Calculated properties

[r2SCAN+rVV10] VTeSe [P-1, triclinic]: mean Bader effective charge QB of V = 1.26 e, mean Bader effective charge QB of Te = -0.48 e, mean Bader effective charge QB of Se = -0.78 e
[r2SCAN] InRh7 [Fm-3m, cubic]: mean Bader effective charge QB of Rh = -0.13 e, mean Bader effective charge QB of In = 0.89 e
[r2SCAN] PbAs2O6 [P63/mcm, hexagonal]: mean Bader effective charge QB of Pb = 1.57 e, mean Bader effective charge QB of As = 2.86 e, mean Bader effective charge QB of O = -1.22 e
[r2SCAN] RbNa2H3 [Immm]: mean Bader effective charge QB of Rb = 0.78 e, mean Bader effective charge QB of Na = 0.82 e, mean Bader effective charge QB of H = -0.81 e